DFT results

Formula & Case & Method & Remark & Mean Born effective charge of La along a [e] & Mean Born effective charge of La along b [e] & Mean Born effective charge of La along c [e] & Mean Born effective charge of Lu along a [e] & Mean Born effective charge of Lu along b [e] & Mean Born effective charge of Lu along c [e] \\
\hline
perovskite-type LaLuO₃ & (110) film at -2% biaxial strain, space group Pnma, pseudocubic axes a ≤ b & PBEsol on r²SCAN+rVV10 geometries & not checked against measurements & 4.30 & 4.30 & 3.83 & 3.85 & 3.85 & 3.79 \\